Calculated properties

## InGaZnO4 [P2/m], Tc on Ga's site, with its cations ordered, net spin 2 μB at charge +2 and 3 μB at charge +1
DD-r2SCAN results
(2+/+) CTL above the VBM: 2.43 eV
(2+/+) CTL below the CBM: 1.65 eV

## bare TiN(100) slab, reaction Hf(MeCp)2Me(OMe) → Hf(MeCp)2(OMe)* + Me* (Hf(MeCp)2Me(OMe) = methoxo(methyl)bis(methylcyclopentadienyl)hafnium), cell footprint 1.16 nm²
r2SCAN+rVV10 results
remark: not checked against measurements
ΔE_rxn (separated reactants → adsorbed products): -1.69 eV

## gas-phase dissociation tBuCHO → CH3C(CH2)(CH3)CHO + H, parent molecule: 2,2-dimethylpropanal
B2GP-PLYP-D3(BJ)//ωB97X-D3(BJ) results
remark: not checked against measurements
bond strength (BDE, 0 K): 4.22 eV

## hexagonal MoSi2(10-11) surface reaction NH3(ad) + Cl(ad) → NH2(ad) + HCl(ad) (Si termination)
harmonic transition-state theory on optB88-vdW//rev-vdW-DF2 results
remark: the same calculation in rev-vdW-DF2 missed its lab check on barriers; the barrier may be too low, as DFT didn't follow the whole path
lg(k_f/s⁻¹) at 200 °C, site-normalised, unit coverages: -0.1
lg(k_f/s⁻¹) at 300 °C, site-normalised, unit coverages: 2.2
lg(k_f/s⁻¹) at 400 °C, site-normalised, unit coverages: 3.9
common logarithm of the rate constant of the back reaction in s⁻¹ per site, at 300 °C and unit coverages: 6.3

## BF3 adsorbed on Ir(111)
detailed balance with unit sticking on r2SCAN+rVV10//rev-vdW-DF2 results
remark: the same calculation in rev-vdW-DF2 missed its lab check on binding energies
log10 of the rate constant for desorption in s⁻¹ at 200 °C: 11.6
log10 of the rate constant for desorption in s⁻¹ at 300 °C: 12.0
log10 of the rate constant for desorption in s⁻¹ at 400 °C: 12.2

## Cl incorporated on an interfacial Sc lattice site in a commensurate Al3Sc(111)/Ti(0001) heterostructure, 0.87 nm² of interface per solute atom, supercell with 1:4 surface cells, rotation angle 0°, in-plane strains in Ti of -1.6% and -1.6%
PBEsol results
remark: not checked against measurements; an idealized interface, with no sites tried inside the Ti
ΔE_seg for the lowest-energy segregation site, bulk Al3Sc substitutional reference (negative = attractive): -2.45 eV

## amorphous In-Ga-Zn oxide (In:Ga:Zn = 4:2:3), Zn atom (neighbours O at 1.94, 1.94 and 2.01 Å; H at 1.70 Å; nearest metal In at 2.97 Å; 1.7 Å from the defect) at interstitial H (charge -1; as H on metal; nearest metals Zn at 1.7 Å, Zn at 1.8 Å, In at 2.4 Å, In at 3.2 Å and Ga at 3.2 Å)
HSE06 ΔSCF on r2SCAN geometries results
remark: not checked against measurements; a learned potential made the glass; usually not the lowest form at this charge; includes a lasting rearrangement of the glass; without the cell's charged background, about 0.2 eV higher per unit of positive charge
Zn 2p binding energy relative to the average for zinc in the defect-free film: 0.18 eV

## the gas-phase reaction CrCl → Cr + Cl
CCSD(T)//PBE0-D3(BJ) results
remark: a large T1 diagnostic
ΔH_diss(298 K) of the bond: 370.1 kJ/mol

## gaseous ZrCpF, name: (cyclopentadienyl)fluorozirconium
PBE0-D3(BJ)//ωB97X-D3(BJ) results
remark: not checked against measurements; a ground state's spin is unsure
adiabatic electron affinity: 0.63 eV
vertical electron detachment energy of the anion: 0.67 eV

## amorphous oxide with a metal composition of In:Ga:Zn = 4:1:1, In atom (bonded to 5 O; 3.98 Å from the defect) (the higher in coupling of 2 such) at an O vacancy (charge 0; the missing O was bonded to 2 In and 1 Ga; nearest metals In at 1.6 Å, In at 1.8 Å, Ga at 2.8 Å, In at 3.2 Å and In at 3.9 Å)
LAK on r2SCAN geometries results
remark: such values missed their lab check, which had only other elements; a learned potential made the glass; includes a lasting rearrangement of the glass
QCC C_Q for In-115: 234 MHz

## an O vacancy near the interface of Al2O3 on 4H-SiC(0001), 0.5 Å into the amorphous Al2O3 from interface 2, the C face, (000-1), of 4H-SiC against Al2O3, at a site bonded to 1 Al + 1 C, Fermi level at the VBM of 4H-SiC, against O2 molecules
r²SCAN results
remark: one site in one model; not converged with the cell's size; not checked against measurements
formation energy, charge state -2: 4.73 eV

## BOC(CH3)(CHC(CH3)(O)) on Ru(10-15)
rev-vdW-DF2 results
nearest-neighbour B_ads–Ru_surf distance: 2.16 angstrom
nearest-neighbour C_ads–Ru_surf distance: 2.17 angstrom
nearest-neighbour O_ads–Ru_surf distance: 2.02 angstrom
B-O bond length of the adsorbed species: 1.38 angstrom
d_max(O-C) within the adsorbate: 1.43 angstrom
longest C–C bond in the adsorbed species: 1.50 angstrom

## elementary step Al(CH3)2Cl* → Al(CH3)Cl* + CH3* on θ-CuAl2(001) with Al termination
optB88-vdW//rev-vdW-DF2 results
remark: this method puts whole depositions too far uphill
ΔE_rxn (species adsorbed separately): -0.15 eV

## stack of monoclinic HfO2(001) between TaN(001) electrodes, interface #2
r²SCAN results
remark: one small model of the interface
N(N–Hf)/A across the electrode/oxide interface: 3.0 per nm²
⟨d(N-Hf)⟩ for bonds from the electrode to the oxide: 2.17 angstrom
N(Ta–Hf)/A across the electrode/oxide interface: 0.8 per nm²
⟨d(Ta-Hf)⟩ for bonds from the electrode to the oxide: 3.16 angstrom
N(Ta–O)/A across the electrode/oxide interface: 9.1 per nm²
⟨d(Ta-O)⟩ for bonds from the electrode to the oxide: 2.17 angstrom

## acid dissociation [Ga(OH)3(H2O)2] ⇌ [Ga(OH)4]⁻ + H2O + H⁺ in aqueous solution
ωB97M-V/SMD//B3LYP-D4 with 12 explicit outer waters results
remark: this method missed its lab check; the method's mean absolute error on like measurements is 1.6 log units
−log K_a at 25 °C: 5.9
standard free energy of reaction (ΔG°_r, 25 °C): 33.8 kJ/mol

## kotulskite (palladium monotelluride), relaxed using the r2SCAN functional
HSE06 + Boltzmann transport with a constant mean free path results
remark: the same calculation in r2SCAN missed its lab check; the mean Hall coefficient's sign depends on the scattering that is assumed
weak-field ordinary Hall coefficient at 295 K with the magnetic field along the a axis: -0.645 ×10⁻¹⁰ m³/C
ordinary Hall coefficient R_0 in the low-field limit (T = 295 K, H ∥ c, negative for electrons): -3.36 ×10⁻¹⁰ m³/C
direction-averaged ordinary low-field Hall coefficient R_H at 295 K (negative for electrons): -1.55 ×10⁻¹⁰ m³/C

## aqueous GeCl3-OGeH3 + F⁻ reaction (Ge–O cleavage, GeO2 cluster model), plus 3 explicit H2O, etchant conc. 1 M, proceeding associatively
ωB97M-V/C-PCM//B3LYP-D4 results
remark: this method missed its lab check; rough, as its top isn't a saddle
Gibbs free energy barrier at 25 °C (largest rise from the reactants or any preceding minimum): 49.2 kJ/mol
log₁₀(k_TST/s⁻¹) per bond (25 °C, [etchant] = 1 M): 4.2

## Al(CH3)2I adsorbed on Cu(111)
r2SCAN+rVV10//rev-vdW-DF2 results
remark: the same calculation in rev-vdW-DF2 missed its lab check
adsorption energy (negative values indicate binding): -2.05 eV
formation energy relative to Al(s), CH4(g), HI(g) and H2(g): -1.71 eV

## gaseous butanol (BuOH), C atom (bonded to 2 H and 2 C; C-C 1.52 Å), isolated molecule
r2SCAN on r2SCAN+rVV10 geometries results
ground-state q_Bader(C): 0.11 e
Bader charge of C with the core hole (hole charge included): -1.06 e

## hydrogenated amorphous silicon nitride (SiN:H) with 20% H (modelled as Si44N62H26), reaction Si-H + H2S → Si-SH + H2 of one molecule with one Si-H bond, at one 1.47 Å bond picked for a low transition state, with the attacked Si bonded to 1 H and 3 N, and the leaving H to 1 Si
r2SCAN+rVV10 results
remark: this method missed its lab check on reaction energies; the glass is a bond-switching model
energy change on reaction (starting from the free gas and the empty glass, by-product lost to the gas phase, negative if energetically favoured): 0.09 eV

## wurtzite GaN:Ti with 18.8% cation-site substitution and 6.25% of cation sites vacant for charge compensation, fully relaxed, one Ga36Ti9N48 SQS, lowest unconstrained polarization switching pathway found for 48 f.u.
LDA results
remark: not checked against measurements
transition-state energy for polarization switching, relative to the initial polar state: 95.3 meV per formula unit

## Mn at the Σ9 symmetric tilt boundary with GB plane (114) and tilt axis [1-10] in bcc Mo, 1 solute atom per 0.84 nm²
PBEsol results
remark: the same calculation in r2SCAN missed its lab check
solute segregation energy to the lowest-energy site from a substitutional site in bulk Mo (negative if bound): -1.14 eV

## 2H-WSe2 [P63/mmc], N on Se's site next to Nb on W's site, 2H polytype, at the measured lattice, charge 0, Cs symmetry, local vibrational mode: the 2nd highest of 3, mainly a stretch of Nb-N
PBEsol results
harmonic wavenumber ν̃: 578 cm-1

## 3-cation-layer rutile (P42/mnm) SnO2(100) slab in vacuum, before adsorption
r2SCAN+rVV10 results
remark: not checked against measurements
mean cation q_Bader (cation layer 1 from the surface, two-face average): 2.45 e
mean cation q_Bader (cation layer 2 from the surface, two-face average): 2.58 e

## Si0.5Ge0.5(100), with OH on each dimer's Si and H on its Ge, on alternate sides of the row, C atom (in C5H8O2; bonded to 3 H and C; one of 2 alike) of reacted acetylacetone (enol) (inserted into a surface Ge-Si bond), coverage 0.82 per nm²
r2SCAN ΔSCF on r2SCAN+rVV10 geometries results
remark: one random arrangement of the alloy; other products may be lower
binding energy E_b of the carbon 1s level with respect to the vacuum level of the surface without adsorbates (calibrated to one measured line): 288.86 eV

## an isolated pair of neutral Hg and Tl atoms, lowest electronic state found, classical scattering by the repulsive part of the potential, by centre-of-mass energy
scalar-relativistic r2SCAN results
remark: not checked against measurements
σ_MT(E = 100 eV): 6.30 Å²
σ_MT(E = 300 eV): 4.18 Å²
σ_MT(E = 1000 eV): 2.45 Å²
σ_MT(E = 3000 eV): 1.41 Å²

## nickel monosilicide [No. 62], isolated 1.17 nm thick (010) slab, at 300 K, for charge transport in the [100] direction in a slab of 7 atomic planes
PBEsol on rescaled r2SCAN geometries results
remark: not checked against measurements
conductance per unit width in the ballistic limit: 9.02 G₀/nm
ballistic conductance per unit area: 0.600 ×10¹⁵ S/m²
ballistic conductance per area normalized to the bulk value: 0.917
conductivity relative to bulk at the same constant relaxation time: 0.652

## rhodium aluminide [No. 221], V_RhV_Al
RPBE results
remark: not checked against measurements
binding energy E_b (Al vacancy and Rh vacancy, positive = bound): -0.20 eV

## oxygen-vacancy–hydrogen complex near the interface of an amorphous Al2O3 film on amorphous InGaZnO4, 0.4 Å from interface 2 on the amorphous Al2O3 side
r²SCAN results
remark: one site in one model; includes a wider rearrangement of the stack; an unsure charge correction; a lower structure may be missing; the passivant doesn't stay bonded at the defect; binding against interstitial H probably comes from the glass's unlike sites, not an attraction; not checked against measurements
binding energy (positive if bound) relative to interstitial H 5.2 Å into the amorphous Al2O3, Fermi level at mid-gap of amorphous InGaZnO4: 0.66 eV

## the gas-phase reaction Fe(dmap)3 + H2O → Fe(OH)(dmap)2 + Hdmap, dmap: 1-dimethylamino-2-propoxo
r2SCAN-D4//PBE0-D3(BJ) results
remark: not checked against measurements; the saddle lies below the separated products; the reactants first form a complex; the barrier from the reactants' complex may be much higher
single-step enthalpy barrier at 298 K from separated reactants: -13.0 kJ/mol

## the (101) surface of non-polar orthorhombic (Pbcn) ZrO2, with water at a chemical potential of -1.5 eV from a free molecule's energy at 0 K, lowest termination found
r2SCAN+rVV10 results
remark: this method missed its lab check; the Pbcn crystal isn't quite a minimum
surface energy: 1.46 J/m²

## monoclinic hafnium(IV) oxide, tin atom occupying a hafnium lattice site adjacent to the oxygen self-interstitial, charge -2, atom: O with 3 Hf at 2.06 to 2.19 Å and 5 O at 2.36 to 2.60 Å, part of the defect
PBEsol ΔSCF on r2SCAN geometries results
remark: such values missed their lab check
O 1s core-level binding energy shift relative to the average over O sites in the perfect crystal: -1.37 eV